Computed values

| Crystal | Space group | Method | Result |
|---|---|---|---|
| AgInCr4Se8 | F-43m | r2SCAN meta-GGA | Ag-site Vzz 0.00 ×10²¹ V/m²; In-site Vzz 0.00 ×10²¹ V/m²; Cr-site Vzz -1.13 ×10²¹ V/m²; EFG asymmetry parameter η at the Cr site 0.00; magnitude of CQ(Cr) 4.11 MHz; maximum chromium nuclear quadrupole resonance (NQR) frequency 2.05 MHz |
| Ba5Bi2P | No. 62 | r2SCAN+rVV10 | Bi-site Vzz 11.2 ×10²¹ V/m²; EFG asymmetry parameter η at the Bi site 0.49; magnitude of CQ(Bi) 114 MHz; maximum bismuth nuclear quadrupole resonance (NQR) frequency 18.6 MHz; P-site Vzz 1.76 ×10²¹ V/m²; EFG asymmetry parameter η at the P site 0.13 |
| CsTlV2O6 | No. 15 | r2SCAN meta-GGA | Cs-site Vzz -3.68 ×10²¹ V/m²; EFG asymmetry parameter η at the Cs site 0.18; magnitude of CQ(Cs) 0.305 MHz; maximum cesium nuclear quadrupole resonance (NQR) frequency 0.065 MHz; Tl-site Vzz 9.69 ×10²¹ V/m²; EFG asymmetry parameter η at the Tl site 0.66 |
| UO2(O2)·4H2O | C2/c | r2SCAN+rVV10 | U-site Vzz 96.0 ×10²¹ V/m²; EFG asymmetry parameter η at the U site 0.04 |
| KLiUS3 | Cmcm | r2SCAN meta-GGA | K-site Vzz 0.33 ×10²¹ V/m²; EFG asymmetry parameter η at the K site 0.92; magnitude of CQ(K) 0.475 MHz; maximum potassium nuclear quadrupole resonance (NQR) frequency 0.269 MHz; Li-site Vzz 0.047 ×10²¹ V/m²; EFG asymmetry parameter η at the Li site 0.99 |
| Rb2KTaSe4 | No. 121 | r2SCAN+rVV10 | Rb-site Vzz -6.85 ×10²¹ V/m²; EFG asymmetry parameter η at the Rb site 0.20; magnitude of CQ(Rb) 22.1 MHz; maximum rubidium nuclear quadrupole resonance (NQR) frequency 11.1 MHz; K-site Vzz -2.96 ×10²¹ V/m²; EFG asymmetry parameter η at the K site 0.00 |
| Sc2MgCu3 | P-3m1 | r2SCAN meta-GGA | Mg-site Vzz 0.09 ×10²¹ V/m²; EFG asymmetry parameter η at the Mg site 0.00; magnitude of CQ(Mg) 0.448 MHz; maximum magnesium nuclear quadrupole resonance (NQR) frequency 0.135 MHz |
| ordered Na1.5Li0.5NpTe3 | No. 12 | r2SCAN+rVV10 | Li-site Vzz 0.01 ×10²¹ V/m² |
| CrMn4Ga | No. 12 | r2SCAN meta-GGA | Cr-site Vzz 0.48 ×10²¹ V/m²; EFG asymmetry parameter η at the Cr site 0.01; magnitude of CQ(Cr) 1.74 MHz; maximum chromium nuclear quadrupole resonance (NQR) frequency 0.869 MHz; Ga-site Vzz 3.08 ×10²¹ V/m²; EFG asymmetry parameter η at the Ga site 0.32 |
| Pa3Be2Si4 | No. 12 | r2SCAN meta-GGA | Be-site Vzz -0.16 ×10²¹ V/m²; EFG asymmetry parameter η at the Be site 0.29; magnitude of CQ(Be) 0.209 MHz; maximum beryllium nuclear quadrupole resonance (NQR) frequency 0.106 MHz |
| HfTi5C5 | No. 12 | r2SCAN meta-GGA | Hf-site Vzz -7.36 ×10²¹ V/m²; EFG asymmetry parameter η at the Hf site 0.49; magnitude of CQ(Hf) 600 MHz; maximum hafnium nuclear quadrupole resonance (NQR) frequency 125 MHz |
| C16H10ClNO2 | No. 2 | r2SCAN+rVV10 | N-site Vzz -8.33 ×10²¹ V/m²; EFG asymmetry parameter η at the N site 0.09; magnitude of CQ(N) 4.12 MHz; maximum nitrogen nuclear quadrupole resonance (NQR) frequency 3.18 MHz; Cl-site Vzz 35.8 ×10²¹ V/m²; EFG asymmetry parameter η at the Cl site 0.17 |
| SrMg2Pd | No. 63 | r2SCAN meta-GGA | Sr-site Vzz 5.05 ×10²¹ V/m²; EFG asymmetry parameter η at the Sr site 0.77; magnitude of CQ(Sr) 37.2 MHz; maximum strontium nuclear quadrupole resonance (NQR) frequency 5.89 MHz; Mg-site Vzz 1.10 ×10²¹ V/m²; EFG asymmetry parameter η at the Mg site 0.64 |
| Hf2Ni2Rh4B | No. 139 | r2SCAN meta-GGA | Hf-site Vzz -4.12 ×10²¹ V/m²; EFG asymmetry parameter η at the Hf site 0.00; magnitude of CQ(Hf) 336 MHz; maximum hafnium nuclear quadrupole resonance (NQR) frequency 71.9 MHz; Ni-site Vzz 0.77 ×10²¹ V/m²; EFG asymmetry parameter η at the Ni site 0.00 |
| Cs3Sr2CaF9 | No. 164 | r2SCAN meta-GGA | Sr-site Vzz -0.30 ×10²¹ V/m²; EFG asymmetry parameter η at the Sr site 0.00; magnitude of CQ(Sr) 2.19 MHz; maximum strontium nuclear quadrupole resonance (NQR) frequency 0.365 MHz; Ca-site Vzz 0.195 ×10²¹ V/m²; EFG asymmetry parameter η at the Ca site 0.00 |
| Sc4RhPd2Ag | No. 166 | r2SCAN meta-GGA | Rh-site Vzz 2.13 ×10²¹ V/m²; EFG asymmetry parameter η at the Rh site 0.00; Pd-site Vzz -1.24 ×10²¹ V/m²; EFG asymmetry parameter η at the Pd site 0.00; magnitude of CQ(Pd) 19.8 MHz; maximum palladium nuclear quadrupole resonance (NQR) frequency 5.93 MHz |